compound & system & theory & remark & log10(Γ/s⁻¹) for O$_2$ site-to-site hopping via the lowest barrier, q = 0, T = 100 °C & log10(Γ/s⁻¹) for O$_2$ site-to-site hopping via the lowest barrier, q = 0, T = 250 °C & log10(Γ/s⁻¹) for O$_2$ site-to-site hopping via the lowest barrier, q = 0, T = 400 °C \\
\hline
interstitial O$_2$ in low-density a-InGaZnO$_4$ (5.24 g/cm³) & averaged over sites bordering voids & HISS + transition-state theory with r²SCAN prefactors & a learned potential made the glass; not checked against measurements; only 4 of 8 sites gave a value; it may sooner change its charge at most sites; a lower hop is often missed; one hop doesn't show how mobile it is & -17.4 & -9.3 & -4.9 \\